First-principles data

According to SevenNet-l3i5 (machine-learned potential), In<sub>2</sub>Ga<sub>3</sub>As<sub>5</sub> in C2, no. 5 ([100] axis strained uniaxially by -1.2%) has a volume of 25.9 A^3/atom.
At the DFT-PBE level, Li2HfCoP2 in P-4m2 shows a volume of 16.3 A^3/atom.